Within harmonic transition-state theory on optB88-vdW//rev-vdW-DF2, the reaction Mo((CH3)3CN)2(N(CH3)2)2* → Mo((CH3)3CN)2(N(CH3)2)* + N(CH3)2* on Mo(110) precovered with 9.1 NH per nm² (supercell area of 1.75 nm²) (remark: the same calculation in rev-vdW-DF2 missed its lab check on clean surfaces' barriers; it may split as it lands; the layer rearranges into a higher form than its reference, and a lower one may exist; may be too fast, as any rise to the separated fragments isn't counted) is found to have a log10 of the rate constant of the forward reaction in s⁻¹ at 200 °C of -4.7, a log10 of the rate constant of the forward reaction in s⁻¹ at 300 °C of -2.7 and a log10 of the rate constant of the forward reaction in s⁻¹ at 400 °C of -1.4. *OBO → *BO + *O over Ru(10-15) was studied in harmonic transition-state theory on r2SCAN+rVV10//rev-vdW-DF2 (remark: the same calculation in rev-vdW-DF2 missed its lab check on barriers), where its log10 of the rate constant of the forward reaction in s⁻¹ at 200 °C equals 0.7, its log10 of the rate constant of the forward reaction in s⁻¹ at 300 °C equals 2.9, its log10 of the rate constant of the forward reaction in s⁻¹ at 400 °C equals 4.4 and its lg(k_rev/s⁻¹) at 300 °C, site-normalised, unit coverages equals 0.6.